| Compound | Space group | Theory | Volume [Å³ per atom] |
|---|---|---|---|
| trigonal In6As3SbP2 | P31m | PET-OMAD-S+D3(BJ) (machine-learned potential) | 27 |